At the r²SCAN+rVV10 level, Rb2CeS2Cl2 (I4/mmm) shows an E(VB) − E(VB−1) of 1.15 eV. According to r²SCAN+rVV10, Cs2NaAlAs2 (Ibam, #72) has a mean Bader charge on cesium atoms of 0.68 e, a mean Bader charge on sodium atoms of 0.79 e, a mean Bader charge on aluminum atoms of 1.93 e and a mean Bader charge on arsenic atoms of -2.05 e. According to r²SCAN+rVV10, C9H9CuNO2S (P-1, #2) has a NN N–Cu separation of 1.93 angstrom. According to r²SCAN+rVV10, K2Tl3AgBr6 (C2/m) has a calculated minimum direct band gap of 2.92 eV and a calculated energy gap including spin-orbit interaction of 2.69 eV. At the DFT (r2SCAN) level, NiPt3 (R-3m, #166) shows a Ni 3d orbital occupancy per atom of 8.6, an EF-referenced center of mass of the occupied Ni 3d partial DOS of -2.36 eV, a Pt 5d orbital occupancy per atom of 9.0 and an EF-referenced center of mass of the occupied Pt 5d partial DOS of -3.43 eV. According to DFT (r2SCAN), BaIr2Zn2B (P4/mmm, #123) has a zz component of the Ba electric-field-gradient tensor in its principal axis system of -15.5 ×10²¹ V/m², an EFG asymmetry parameter η at the Ba site of 0.00, a Ba NQCC (absolute value) of 88.3 MHz, a max. NQR freq. (Ba) of 44.2 MHz, a zz component of the Zn electric-field-gradient tensor in its principal axis system of -5.07 ×10²¹ V/m² and an EFG asymmetry parameter η at the Zn site of 0.00. At the r²SCAN+rVV10 level, C17H14O5S (P-1, #2) shows an E(VB) − E(VB−1) of 0.06 eV. At the r²SCAN+U level, FeGe(BO3)2 (P-1, #2) shows a Néel temperature of 2.7 K, a mean-field transition temperature TMF of 3.6 K, a Curie–Weiss θ of -1.8 K, an energy width of the spin-wave spectrum of 0.62 meV, a maximum magnon velocity v_max of 0.21 km s⁻¹ and a minimum spin-wave velocity of 0.13 km s⁻¹. According to r²SCAN+U+rVV10, CdMnSnCl6 (P-31c, #163) has a zz component of the Sn electric-field-gradient tensor in its principal axis system of -0.015 ×10²¹ V/m², an EFG asymmetry parameter η at the Sn site of 0.00, a zz component of the Cl electric-field-gradient tensor in its principal axis system of -9.16 ×10²¹ V/m², an EFG asymmetry parameter η at the Cl site of 0.53, a Cl NQCC (absolute value) of 18.1 MHz and a max. NQR freq. (Cl) of 9.47 MHz. At the r²SCAN+rVV10 level, BaPu2Se4 (Cmcm, #63) shows a calculated minimum direct band gap of 0.64 eV and a calculated energy gap including spin-orbit interaction of 0.32 eV. According to r²SCAN+rVV10, In3IBrCl (P21/m) has a NN In–Cl separation of 2.77 angstrom, a NN In–Br separation of 3.01 angstrom and a NN In–I separation of 3.43 angstrom. At the DFT (r2SCAN) level, VMoNi4 (C2/m) shows a reflectivity for light of wavelength 450 nm of 66 %, a reflectivity for light of wavelength 550 nm of 63 %, a reflectivity for light of wavelength 633 nm of 60 % and a reflectivity for light of wavelength 650 nm of 60 %. According to DFT (r2SCAN), Rb3K4AgF8 (C2/m, #12) has an electron effective mass along b of 0.70 m_0, an electron effective mass in a direction tilted 14 degrees from the a axis of 0.71 m_0 and an effective electron mass at 14° to the ab-plane normal of 0.77 m_0. According to r²SCAN shifted to the HSE06 gap, CsIrHF6 (P1, #1) has a refractive index at 589 nm for light polarized at 49° to b of 1.53, a refractive index at 589 nm at 31° to the c axis of 1.59 and a refractive index at 589 nm in a direction 20° from the a axis of 1.67. According to DFT (r2SCAN), NiIrPt (P4/nmm, #129) has a zz component of the Ni electric-field-gradient tensor in its principal axis system of 3.05 ×10²¹ V/m², an EFG asymmetry parameter η at the Ni site of 0.00, a Ni NQCC (absolute value) of 12.0 MHz and a max. NQR freq. (Ni) of 5.98 MHz. According to r²SCAN+rVV10, BaMgSb2 (I4/mmm, #139) has a Ba 5p orbital occupancy per atom of 6.0, an EF-referenced center of mass of the occupied Ba 5p partial DOS of -13.59 eV, a Sb 5s orbital occupancy per atom of 1.8, an EF-referenced center of mass of the occupied Sb 5s partial DOS of -8.89 eV, a Sb 5p orbital occupancy per atom of 4.3 and an EF-referenced center of mass of the occupied Sb 5p partial DOS of -2.09 eV. At the DFT (r2SCAN) level, Ir4PtIn5 (P4/mmm, #123) shows a spectral extent of optical hyperbolicity of 0.00 eV and an absorptive part ε2 of the interband dielectric function averaged from 800 to 2500 nm of 21. At the DFT (r2SCAN) level, MgZrIr2 (P4/mmm) shows a resistivity × MFP, worst axis of 41.0 ×10⁻¹⁶ Ω m². At the DFT (r2SCAN) level, Hf2ZrS (Cmcm, #63) shows a resistivity × MFP, worst axis of 29.8 ×10⁻¹⁶ Ω m². According to DFT (r2SCAN), La4Al3O10 (I4/mmm, #139) has a VLT (10 nm film) of 88 %, a spectral extent of optical hyperbolicity of 0.34 eV and an absorptive part ε2 of the interband dielectric function averaged from 800 to 2500 nm of 1.8. According to r²SCAN+U, brannerite (UTi2O6) has an O 2p orbital occupancy per atom of 4.8 and an occupied O 2p band centre relative to the VBM of -4.36 eV. According to r²SCAN+rVV10, KSb2 (C2/m, #12) has an elastic shear modulus of 12.5 GPa, a tensile modulus of 31.4 GPa, a transverse contraction ratio of 0.26, a ρ of 4.46 g/cm3, a modulus of hydrostatic compression of 20.8 GPa and an A^U of 2.3. According to DFT (r2SCAN), Tl2SeCl2F4 (I4/mmm) has an E(VB) − E(VB−1) of 0.43 eV. According to DFT (r2SCAN), CaAl2SiO6 (P1, #1) has a bulk modulus of 146 GPa.